Simulation summary

Compound	Case	Functional	CQ(²⁵Mg) [MHz]	Voronoi atomic spin population ρ [electrons]
magnesium monoxide	Al atom occupying a Mg lattice site adjacent to a N atom occupying an O lattice site, charge +1, spin 1/2, about C2v symmetry, nucleus: Mg with 5 O at 2.05 to 2.13 Å and 1 N at 2.16 Å, 2.16 Å from the atom with the most spin, mean of 4 alike	DD-PBE0 on HSE06 geometries	1.38	0.016